Calculated properties

gas-phase dissociative ionization e⁻ + Ni(CO)3(thf) → Ni(CO)3 + THF⁺ + 2 e⁻, thf: tetrahydrofuran by ωB97M-V//ωB97X-D3(BJ) (remark: not checked against measurements) -> 0 K thermochemical threshold energy 9.59 eV
a-Ga-Zn-O (Ga:Zn = 1:5) containing an O_i defect, at a site where it rests at charge 0 as a peroxide ion, with O bonded to Zn at 1.93 Å, Zn at 1.95 Å, and O bonded to Zn at 1.95 Å, Ga at 1.98 Å, Fermi level at the conduction band minimum, against ½O2 by HSE06 (remark: a learned potential made the glass; not checked against measurements, and a related check on crystals missed; one site in one model) -> formation energy at charge 0 0.86 eV, formation energy at charge -2 -1.18 eV
MoSi2 (space group I4/mmm), freestanding (001) thin film (t = 0.78 nm), atomic layers: 6, termination: Si on Mo (both surfaces), as-cut outer layer spacing: 1.29 Å, adsorbate: O (ordered, top surface), coverage: 9.7 atoms/nm², temperature: 300 K, current direction: [010] by PBEsol on rescaled r2SCAN geometries (remark: not checked against measurements; partly reconstructed from the ideal cut; for the clean film: very sensitive to the Fermi level) -> ballistic conductance ratio G/G_clean (same crystallographic direction) 0.775
aqueous conversion of [Ru(C4H3O6)(H2O)3] (octahedral, doublet, ligand bound by 1 alcohol O and 2 carboxyl O, protonated at alcohol O) to [Ru(C4H4O6)(OH)(H2O)3] (octahedral, doublet, ligand bound by 1 alcohol O and 1 carboxyl O, protonated at alcohol O and carboxyl O), balanced by liquid water; ligand, in any protonation state: L-tartrate by PBE0-D3(BJ)/SMD//B3LYP-D4 with no outer waters (remark: not checked against measurements) -> ΔG⦵ at 25 °C 26.1 kJ mol⁻¹